InGa₃Se₂S₂ (#156), under uniaxial strain of +3% in the [11̄00] direction, other dimensions fixed by PBE0@PBE → theoretical Eg (direct) 2.085 eV
AlNiCu (#156) by DFT-PBEsol → calculated density 6.846 g/cm3, mean NN distance 2.458 Å, cell parameter a 2.649 Å, length of lattice vector c 5.956 Å, mean Al-site bond distance (CN = 12) 2.576 Å